Calculated properties

* hydroxylated (-111) surface of monoclinic HfO2 (2.3 terminal OH/nm², 2.3 bridging OH/nm², 2.3 H2O/nm²), surface O atom (bonded to Hf, and to Si of the adsorbate; accepting an H bond from O; 0.3 Å below the adsorbate-free surface's top heavy atom) beside the adsorbed product of the step O-H* + SiH3(NiPr2) → O-SiH3* + HNiPr2, adsorption density 0.76 nm⁻²: HSE06 ΔSCF on r2SCAN+rVV10 geometries (remark: its lab check passed, but had no case like this; the product may have lower forms) O 1s binding energy (referenced to the vacuum level of the adsorbate-free surface, calibrated to one measured line) 535.60 eV, O 1s binding energy shift relative to the substrate peak 0.87 eV
* cubic silicon in Fd-3m, #227, H_i at the core of the vacancy-type Frank partial dislocation, Burgers vector 1/3⟨111⟩, line along ⟨110⟩, fault plane (111), core structure: 5/7 ring, with every atom fourfold, one defect per 15.4 Å of line: DFT (r2SCAN) nearest-neighbor distance of H at the dislocation core, charge state 0 1.50 Å, Löwdin Q(H), core site, charge state 0 -0.08 e, Hirshfeld magnetic moment of H at the dislocation core in charge state 0 0.02 Bohr magnetons, distance of the lowest-energy site from the dislocation core centre, charge state 0 2.5 Å, excess Voronoi volume, in the undecorated dislocation core, of the lowest-energy site for defect charge 0 3.1 %
* amorphous In-Ga-Zn oxide (In:Ga:Zn = 5:1:3), O atom (bonded to 2 In and 1 Zn; 3.09 Å from the defect) at an O vacancy holding one H (charge -1; as H on metal; the missing O was bonded to 1 In, 1 Ga and 1 Zn; nearest metals Zn at 1.5 Å, In at 2.1 Å, Ga at 2.5 Å, Zn at 3.3 Å and Zn at 3.4 Å): DFT (r2SCAN) (remark: not checked against measurements; a learned potential made the glass; it may ionize in a larger cell; metals trap two of the electrons, and in HSE06 such forms are almost never as stable as charge +1; without the cell's charged background, about 0.2 eV higher per unit of positive charge; with the core hole its sign may differ) initial-state O 1s core-level binding energy shift relative to the O average in the defect-free film -0.18 eV, ΔEB(O 1s, initial state) with respect to the same site in the defect-free cell -0.10 eV
* IrAl(110)/α-quartz SiO2(0001) CSL heterointerface (O-terminated SiO2) with interstitial H, area per solute 1.27 nm², supercell with 10:6 surface cells, rotation angle 0°, in-plane strains in SiO2 of 1.4% and -0.6%: DFT (r2SCAN) (remark: this method missed its lab check; an idealized interface, with no sites tried inside the SiO2; the partner has distorted; the host has moments that may be an artifact; the fracture surfaces are metastable; the conductor would break within itself first; the bare oxygen-rich face may have a lower form) Rice-Wang change in cleavage work per impurity atom (negative when embrittling), impurity left on the IrAl side of the cleaved interface 0.16 eV, ΔW_sep/A, solute on the IrAl fracture surface 0.02 J/m^2